Computed values

[r2SCAN] Rb3(B12H12)Cl (R-3m): mean atoms-in-molecules (AIM) basin volume for Rb = 28.2 Å³, mean atoms-in-molecules (AIM) basin volume for B = 6.6 Å³, mean atoms-in-molecules (AIM) basin volume for H = 10.6 Å³, mean atoms-in-molecules (AIM) basin volume for Cl = 39.1 Å³
[r2SCAN] ordered BaMg0.5Zn1.5 (Cmcm): electric field gradient V_zz at Ba = -3.93 ×10²¹ V/m², asymmetry parameter η of the Ba EFG tensor = 0.57, absolute value of the nuclear quadrupole coupling constant of barium = 22.4 MHz, highest pure quadrupole resonance frequency of barium = 11.8 MHz, electric field gradient V_zz at Mg = 1.67 ×10²¹ V/m², asymmetry parameter η of the Mg EFG tensor = 0.14
[r2SCAN] KCaBO3 (C2/m): formation energy relative to the convex hull = 155 meV/atom, E_coh per atom = 5.56 eV per atom, calculated density = 2.62 g/cm^3
[r2SCAN] Ni3Pd2Pt (P-1): plasma energy ħω_p = 4.80 eV, RMS Fermi velocity = 3.53 ×10⁵ m/s, ρ_0 × λ = 10.3 ×10⁻¹⁶ Ω m², minimum unscreened plasma frequency = 4.31 eV, Drude plasma energy (maximum over directions) = 5.11 eV, resistivity–mean free path product along the best axis = 9.02 ×10⁻¹⁶ Ω m²
[r2SCAN+rVV10] K5AuAs2 (P63/mmc): energy separation between the two highest valence bands = 0.00 eV
[r2SCAN] NaBa2LaF8 (I-4m2): electron density-of-states effective mass = 23 m0, effective density of states in the conduction band at 300 K = 2.7e+21 cm^-3, energy distance from the lowest conduction band to the next = 0.01 eV, effective mass of a hole (m*_h) = 8.8 m0, density-of-states mass m_d* for holes = 17 m0, effective valence band density of states (300 K) = 1.8e+21 cm^-3
[r2SCAN] potassium dawsonite (KAl(CO3)(OH)2): bulk/shear modulus ratio = 3.16, longitudinal wave velocity = 5.23 km/s, v_t = 2.47 km/s, average speed of sound = 2.78 km/s, θ_Debye = 377 K, lower limit of lattice thermal conductivity = 1.2 W/m-K
[r2SCAN shifted to the HSE06 gap] β-Ga2O3 (C2/m): index of refraction at 589 nm along a principal axis tilted 6° from a = 1.88, n(589 nm) nearly ⊥ ab = 1.89, refractive index along the b axis at 589 nm = 1.90 [experimental value: refractive index 1.93]
[r2SCAN shifted to the HSE06 gap + SOC] Na3Y2BiSe6 (C2/m): long-wavelength index of refraction = 2.61, electronic dielectric constant = 6.79, index of refraction at 589 nm = 2.90, long-wavelength birefringence = 0.175, birefringence at a wavelength of 589 nm = 0.261, Abbe value = 4.9
[r2SCAN+rVV10] C26H36N2O2 (P-1): minimum H–O interatomic distance = 1.01 Å, minimum C–H interatomic distance = 1.09 Å, minimum C–O interatomic distance = 1.36 Å, nearest-neighbour spacing d(C–C) = 1.39 Å, minimum C–N interatomic distance = 1.47 Å
[r2SCAN] Nb2CS MAX phase (P63/mmc): bulk modulus = 196 GPa
[r2SCAN+rVV10] Cu2HgGeTe2Se2 (C2): PDOS(E_F) of copper 3d orbitals per eV per atom of Cu = 0.012, PDOS(E_F) of mercury 5d orbitals per eV per atom of Hg = 0.001, PDOS(E_F) of germanium 4s orbitals per eV per atom of Ge = 0.001, PDOS(E_F) of germanium 4p orbitals per eV per atom of Ge = 0.001, PDOS(E_F) of tellurium 5s orbitals per eV per atom of Te = 0.00, PDOS(E_F) of tellurium 5p orbitals per eV per atom of Te = 0.012